First-principles data

r2SCAN, against HSE06's band edges predicts that P replacing S (P_S) in AgCaAsS3 (No. 198) has a peak energy of the acceptor's emission of 1.44 eV and a defect's classical barrier to capture of 1.06 eV.
the study of a defect (r2SCAN, against HSE06's band edges) predicts that N replacing O (N_O) in PaAlPb2O6 (No. 146) has a peak energy of the acceptor's emission of 1.88 eV and a defect's classical barrier to capture of 1.17 eV.
the study of a defect (r2SCAN+rVV10, against HSE06's band edges) predicts that Se on Br's site in CuAlBr4 (P-42c) has a peak energy of the acceptor's emission of 1.85 eV and a defect's formation energy in mid-gap, under the growth that favours it of 0.94 eV.